Simulation summary

Compound; Symmetry; Method; Result
Al6P3As2Sb; Pmm2, #25; HSEsol; volume 22 Å³ per atom
V4GaSnC2; P-6m2, #187; PET-OMat-S (machine-learned potential); "G_VRH 101.0 GPa; isotropic Young's modulus in the Voigt–Reuss–Hill (VRH) scheme 248.3 GPa; elastic stiffness constant C11 282.1 GPa; elastic stiffness constant C12 79.15 GPa; elastic stiffness constant C13 95.40 GPa; elastic stiffness constant C33 270.1 GPa"